With r²SCAN, we obtain for ScMgIn6 [P4/mmm, No. 123] a L* value of 90, a CIELAB red-green coordinate a* of 1, a CIELAB b* (+ yellow, − blue) of 3 and a colour coordinate C* (CIELAB) of 3.
Calculations on Ir2SnSi [Pmmn] with r²SCAN yield a L* value of 76, a CIELAB red-green coordinate a* of 0.00, a CIELAB b* (+ yellow, − blue) of 3 and a colour coordinate C* (CIELAB) of 3.
Calculations on Sr2CuAl [R3m, No. 160] with r2SCAN+rVV10 yield a L* value of 84, a CIELAB red-green coordinate a* of 1, a CIELAB b* (+ yellow, − blue) of 5 and a colour coordinate C* (CIELAB) of 6.
With r²SCAN, we obtain for RbBi2F8 [C2/m, No. 12] a L* value of 30, a CIELAB red-green coordinate a* of -1, a CIELAB b* (+ yellow, − blue) of 2 and a colour coordinate C* (CIELAB) of 2.
Calculations on Co2GeSi [P21, No. 4] with r²SCAN yield a L* value of 74, a CIELAB red-green coordinate a* of 1, a CIELAB b* (+ yellow, − blue) of 11 and a colour coordinate C* (CIELAB) of 11.
Calculations on V4InGeC2 [P-6m2, No. 187] with r²SCAN yield a L* value of 77, a CIELAB red-green coordinate a* of 2, a CIELAB b* (+ yellow, − blue) of 5 and a colour coordinate C* (CIELAB) of 6.
Calculations on NbRhIr4 [Cmmm, No. 65] with r²SCAN yield a L* value of 85, a CIELAB red-green coordinate a* of 1, a CIELAB b* (+ yellow, − blue) of 1 and a colour coordinate C* (CIELAB) of 2.
Calculations on MgHf2Rh4Zn [R-3m, No. 166] with r²SCAN yield a L* value of 70, a CIELAB red-green coordinate a* of 21, a CIELAB b* (+ yellow, − blue) of -2 and a colour coordinate C* (CIELAB) of 21.
With r²SCAN, we obtain for V2MoGe [P42/mmc, No. 131] a L* value of 82, a CIELAB red-green coordinate a* of -1, a CIELAB b* (+ yellow, − blue) of 2 and a colour coordinate C* (CIELAB) of 3.
With r²SCAN, we obtain for Sc3Mg3Pd2Au [P-62m, No. 189] a L* value of 82, a CIELAB red-green coordinate a* of 3, a CIELAB b* (+ yellow, − blue) of 8 and a colour coordinate C* (CIELAB) of 9.
With r²SCAN, we obtain for Hf2AlSn [P21/m, No. 11] a L* value of 75, a CIELAB red-green coordinate a* of 1, a CIELAB b* (+ yellow, − blue) of 3 and a colour coordinate C* (CIELAB) of 3.
Calculations on SrAg2Ga6 [Immm] with r²SCAN yield a L* value of 83, a CIELAB red-green coordinate a* of -1, a CIELAB b* (+ yellow, − blue) of 2 and a colour coordinate C* (CIELAB) of 2.
Calculations on MgCuAu4Al2 [R-3m, No. 166] with r²SCAN yield a L* value of 86, a CIELAB red-green coordinate a* of 1, a CIELAB b* (+ yellow, − blue) of -4 and a colour coordinate C* (CIELAB) of 4.
With r²SCAN, we obtain for Ru6CuP4 [P-6m2, No. 187] a L* value of 78, a CIELAB red-green coordinate a* of 1, a CIELAB b* (+ yellow, − blue) of 5 and a colour coordinate C* (CIELAB) of 5.
With r²SCAN, we obtain for Lu2Au2In [P4/mbm, No. 127] a L* value of 82, a CIELAB red-green coordinate a* of 7, a CIELAB b* (+ yellow, − blue) of 15 and a colour coordinate C* (CIELAB) of 16.
Calculations on YbCu4Ag [F-43m, No. 216] with r²SCAN yield a L* value of 80, a CIELAB red-green coordinate a* of 4, a CIELAB b* (+ yellow, − blue) of 1 and a colour coordinate C* (CIELAB) of 4.